Computed values

Crystal; Symmetry; System; Functional; Remark; Result
amorphous In-Zn oxide (In:Zn = 5:1); -; "O atom (bonded to 3 In and 1 Zn; 3.48 Å from the defect) at interstitial H (charge -1; as a hydroxyl; nearest metals In at 2.4 Å, In at 2.6 Å, In at 2.6 Å, In at 2.9 Å and In at 3.0 Å)"; HSE06 on r²SCAN geometries; "such values missed their lab check; a learned potential made the glass; it may ionize in a larger cell; metals trap two of the electrons, and in HSE06 such forms are almost never as stable as charge +1; includes a lasting rearrangement of the glass"; quadrupole coupling C_Q of ¹⁷O 2.02 MHz
bare Ru(0001); -; "reaction Ru(EtCp)2 → C14H17Ru* + H* (by C-H scission; Ru(EtCp)2 = bis(ethylcyclopentadienyl)ruthenium) at a full inhibitor layer of pentanenitrile (bound by BuCN → C5H8N* + ½ H2; 2.5 per nm²), 1.57 nm² cell"; r²SCAN+rVV10; an unconfirmed saddle; "Bader charge of the reacting Ru atom at the transition state 0.11 e; Bader charge of the reacting C atom at the transition state -0.24 e; Bader charge of the reacting H atom at the transition state -0.01 e"
amorphous HfO2 with 6.7 OH per nm²; -; "surface Hf atom (bonded to 6 O, and to O of the adsorbate; 3.2 Å below the adsorbate-free surface's top heavy atom) beside intact adsorbed AlMe2(OiPr), coverage 0.84 per nm²"; PBEsol ΔSCF on r²SCAN+rVV10 geometries; "its lab check passed, but had no case like this; one small patch, and a learned potential made the glass; its calibration, in a metal, may not carry over; less sure for a transition metal in a compound"; core-level Hf 4f7/2 binding energy (from the vacuum level of the adsorbate-free surface, calibrated to one measured line) 20.48 eV
8-formula-unit anatase TiO2 cell containing 2 Nd_Ti and 1 oxygen vacancy (V_O); -; stress-free, lowest-energy arrangement identified; DFT-PBEsol; "the same calculation in r2SCAN+rVV10 missed its lab check; the rutile cell is partly reconstructed; the anatase cell is probably only metastable; the anatase cell is partly reconstructed; these methods wrongly put other TiO2 phases below rutile"; energy relative to the rutile phase -126.8 meV per formula unit
SiC; P63mc; substitutional Se on the Si site at the (4,1) stacking fault on the (0001) plane, 4H polytype, Zhdanov stacking sequence running towards the silicon face, in the 0 charge state; PBEsol on rescaled r²SCAN geometries (VASP); "not checked against measurements; a lower structure may be missing"; "segregation energy (on the site nearest the fault plane, negative if bound, from the bulk's cubic site) 0.141 eV; segregation energy (on the lowest site near the fault, negative if bound, from the bulk's cubic site) 0.001 eV"
amorphous InGaZnO_x (In/Ga/Zn molar ratio 3/2/1); -; "O atom (bonded to 3 In and 1 Zn; 2.55 Å from the defect) at interstitial H (charge +1; as a hydroxyl; nearest metals In at 2.5 Å, In at 2.7 Å, In at 2.7 Å, In at 2.9 Å and Ga at 2.9 Å)"; DFT (r2SCAN); "such values missed their lab check; a learned potential made the glass"; "quadrupole coupling C_Q of ¹⁷O 3.33 MHz; field-gradient asymmetry η 0.34"
bare silicon (001) surface with a 2×1 reconstruction; -; band of the bend of GeH bonded to three Si (2 modes per cell) at the reacting site after the step SiH3CH3(g) → SiH2CH3* + H* (at neighbouring atoms of two dimers in one row (bare Ge and bare Ge)), cell area 2.4 nm²; r²SCAN+rVV10; the product may have lower forms; "harmonic wavenumber (intensity-weighted mean) 571 cm-1; harmonic wavenumber with D in place of H 406 cm-1"
the gas-phase dissociation MnMe(CO)3⁺ → Mn(CO)3 + CH3⁺; -; -; ωB97M-V//ωB97X-D3(BJ); "not checked against measurements; far from the other functionals; a ground state's spin is unsure"; dissociation energy at 0 K 5.49 eV
C40 NbSi2; P6222; structure optimized with r2SCAN; DFT-PBEsol; -; mean Fermi velocity 4.55 ×10⁵ m/s
α-cristobalite SiO2(101) surface with 4.9 single silanols/nm²; -; "etch step (*O)3TiF + HCl(g) → (*O)2TiClF···*OH (HCl adding across the Ti-O back bond; Ti in place of the reacting Si atom), 1.63 nm² surface cell"; transition-state theory on HSE06-D3(BJ)//r²SCAN+rVV10 with a ωB97M-V cluster correction; r2SCAN+rVV10 missed its lab check on barriers; "log10 of the rate of crossing the barrier in s⁻¹ (from the gas at 1 Torr, per free site, 25 °C) -1.5; log10 of the rate of crossing the barrier in s⁻¹ (from the gas at 1 Torr, per free site, 250 °C) 0.3; log10 of the rate of crossing the barrier in s⁻¹ (from the gas at 1 Torr, per free site, 600 °C) 1.3; log10 of the rate constant of crossing the barrier in s⁻¹ (from the adsorbed state, 25 °C) 0.9; log10 of the rate constant of crossing the barrier in s⁻¹ (from the adsorbed state, 250 °C) 5.8; log10 of the rate constant of crossing the barrier in s⁻¹ (from the adsorbed state, 600 °C) 8.4"
N_Ni in NiAl(100) (Al-terminated, site depth 1.4 Å); -; relaxed N position: off-site; r²SCAN+rVV10 on rescaled rev-vdW-DF2 geometries; the same calculation in rev-vdW-DF2 missed its lab check on pure metals; segregation energy (from the like site 4.3 Å deep, negative if this site is favored) -2.68 eV
the first transition state in the aqueous cleavage of the Ti-O bond of Ti(OH)3-OTi(OH)3 (a cluster model of TiO2) by H3PO4; -; "3 further explicit waters, etchant at 1 mol/L, a path on which the metal first binds the new group; at this point: Ti-O forms"; ωB97M-V/SMD//B3LYP-D4; -; "Ti-O Wiberg bond order (bond to the leaving group) 0.98; intrinsic atomic orbital charge on the central Ti 1.53 e; intrinsic atomic orbital charge on the leaving O -0.74 e; Ti-O Wiberg bond order (forming bond) 0.07"